Computed values

hexagonal YSiGe (P6/mmm), 1 + 1 superlattice
functional: r2SCAN meta-GGA
density ρ: 5.137 g/cm3
mean nearest-neighbour (NN) spacing: 2.658 Å
lattice parameter a: 4.232 Å
c-axis lattice parameter: 7.904 Å
average distance between Si and its 3 nearest neighbours: 2.443 Å
average distance between Ge and its 3 nearest neighbours: 2.443 Å

tetragonal Sc<sub>2</sub>NiPd (P4/mmm), 4 + 4 superlattice
functional: DFT (PBEsol)
density ρ: 6.477 g/cm3
mean nearest-neighbour (NN) spacing: 2.765 Å
lattice parameter a: 3.224 Å
c-axis lattice parameter: 25.17 Å
average distance between Pd and its 8 nearest neighbours: 2.805 Å
average distance between Ni and its 8 nearest neighbours: 2.734 Å

Mo3Cd (Pm-3n)
functional: r2SCAN meta-GGA
density ρ: 10.22 g/cm3
mean nearest-neighbour (NN) spacing: 2.608 Å
lattice parameter a: 5.066 Å
average distance between Cd and its 12 nearest neighbours: 2.832 Å

CdZn5Se3S3 (R3), 2 + 2 superlattice
functional: r2SCAN meta-GGA
density ρ: 4.849 g/cm3
mean nearest-neighbour (NN) spacing: 2.393 Å
lattice parameter a: 6.860 Å
c-axis lattice parameter: 38.94 Å
average distance between S and its 4 nearest neighbours: 2.397 Å
average distance between Se and its 4 nearest neighbours: 2.466 Å

Ta2Mo3W3 (Pmmn), 2 + 2 superlattice
functional: r2SCAN meta-GGA
density ρ: 15.38 g/cm3
mean nearest-neighbour (NN) spacing: 2.757 Å
lattice parameter a: 4.513 Å
b-axis lattice constant: 6.375 Å
c-axis lattice parameter: 9.018 Å
average distance between Mo and its 8 nearest neighbours: 2.760 Å

orthorhombic LiBaCaCuO<sub>4</sub> (Pmmm), 1 + 1 superlattice
functional: HSE06 hybrid DFT
density ρ: 4.868 g/cm3
mean nearest-neighbour (NN) spacing: 2.076 Å
lattice parameter a: 3.430 Å
b-axis lattice constant: 5.478 Å
c-axis lattice parameter: 5.661 Å
average distance between Ca and its 8 nearest neighbours: 2.541 Å

tetragonal BaPbTi<sub>2</sub>O<sub>6</sub> (P4mm), 1 + 1 superlattice
functional: HSE06 hybrid DFT
density ρ: 7.030 g/cm3
mean nearest-neighbour (NN) spacing: 2.043 Å
lattice parameter a: 3.921 Å
c-axis lattice parameter: 8.240 Å
average distance between Pb and its 8 nearest neighbours: 2.708 Å
average distance between Ba and its 8 nearest neighbours: 2.760 Å

TiVN2 (R-3m), 4 + 4 superlattice
functional: r2SCAN meta-GGA
density ρ: 5.797 g/cm3
mean nearest-neighbour (NN) spacing: 2.079 Å
lattice parameter a: 2.954 Å
c-axis lattice parameter: 57.68 Å
average distance between Ti and its 6 nearest neighbours: 2.105 Å
average distance between V and its 6 nearest neighbours: 2.069 Å

orthorhombic Mg<sub>2</sub>La<sub>3</sub>Ga (Cmmm)
functional: DFT (PBEsol)
density ρ: 5.251 g/cm3
mean nearest-neighbour (NN) spacing: 3.246 Å
lattice parameter a: 5.430 Å
b-axis lattice constant: 16.40 Å
c-axis lattice parameter: 3.801 Å
average distance between Ga and its 12 nearest neighbours: 3.454 Å

monoclinic La<sub>2</sub>NiPtGe<sub>4</sub> (C2/m), 2 + 2 superlattice
functional: r2SCAN meta-GGA
density ρ: 8.422 g/cm3
mean nearest-neighbour (NN) spacing: 2.599 Å
lattice parameter a: 17.11 Å
b-axis lattice constant: 4.380 Å
c-axis lattice parameter: 8.648 Å
lattice parameter β (conventional cell): 90.05 °

orthorhombic CuInSeS (Pmm2), 1 + 1 superlattice
functional: r2SCAN meta-GGA
density ρ: 5.260 g/cm3
mean nearest-neighbour (NN) spacing: 2.389 Å
lattice parameter a: 4.014 Å
b-axis lattice constant: 4.032 Å
c-axis lattice parameter: 5.645 Å
average distance between S and its 4 nearest neighbours: 2.406 Å

hexagonal Au<sub>2</sub>InSn (P-6m2), 3 + 3 superlattice
functional: r2SCAN meta-GGA
density ρ: 11.53 g/cm3
mean nearest-neighbour (NN) spacing: 2.838 Å
lattice parameter a: 4.287 Å
average distance between Sn and its 6 nearest neighbours: 2.859 Å
average distance between In and its 6 nearest neighbours: 2.848 Å